PBEsol predicts that La3IrAu (#63) has a mean density of states in a window of roughly ±0.4 eV centred on E_F of 0.940 states/eV per atom.